Computed values

| Formula | Symmetry | Method | Formation enthalpy [eV/atom] | measured |
|---|---|---|---|---|
| AgPbRhF$_{6}$ | #102 | r2SCAN meta-GGA | -1.9 | - |
| NaAgInCl$_{6}$ | #149 | r²SCAN+rVV10 | -1.3 | - |
| Ni$_{14}$CuSi | #38 | r2SCAN meta-GGA | -0.1 | - |
| CsKTe | #129 | r²SCAN+rVV10 | -1.2 | - |
| TiNb$_{2}$P | #63 | r2SCAN meta-GGA | -0.8 | - |
| Sn(CH3)2(SCN)2 | Pmmn | r²SCAN+rVV10 | 0.0 | - |
| TlMnCl$_{4}$ | #66 | r²SCAN+U+rVV10 | -1.2 | - |
| Li$_{3}$Al$_{3}$(PO$_{4}$)$_{3}$(OH)$_{2}$F | #1 | r2SCAN meta-GGA | -2.7 | - |
| CuMoO$_{4}$ | #63 | r²SCAN+U | -1.5 | CuMoO4 (P-1): formation enthalpy = -225 kcal/mol (298 K) |
| C$_{12}$H$_{12}$N$_{4}$ | #14 | r²SCAN+rVV10 | 0.0 | - |
| Sc$_{4}$AgAu$_{2}$Ga | #166 | r2SCAN meta-GGA | -0.7 | - |
| MgAgAl$_{4}$ | #12 | r2SCAN meta-GGA | 0.0 | - |
| Y$_{6}$SbTe$_{3}$Se$_{2}$ | #12 | r²SCAN+rVV10 | -1.7 | - |
| MnCrO$_{4}$ | #12 | r²SCAN+U | -1.9 | - |
| Hf$_{4}$C$_{2}$BiS | #187 | r2SCAN meta-GGA | -1.1 | - |
| As2Ni4Tb | #136 | r2SCAN meta-GGA | -0.7 | - |
| kappa-phase Zr$_{9}$Mo$_{4}$B | - | r2SCAN meta-GGA | -0.1 | - |
| YFeSi$_{3}$ | #107 | r2SCAN meta-GGA | -0.5 | - |
| C$_{2}$H$_{7}$N$_{7}$O | #14 | r²SCAN+rVV10 | -0.3 | - |
| ordered Sr$_{2.5}$Ca$_{0.5}$Mg$_{2}$ | #123 | r2SCAN meta-GGA | 0.0 | - |
| La2NiPtC | P4/mmm | r2SCAN meta-GGA | -0.6 | - |
| Cs$_{3}$AuSe | #11 | r²SCAN+rVV10 | -0.9 | - |
| ZrCu$_{4}$Al$_{2}$ | #11 | r2SCAN meta-GGA | -0.3 | - |
| KThCu$_{2}$P$_{2}$ | #164 | r2SCAN meta-GGA | -0.8 | - |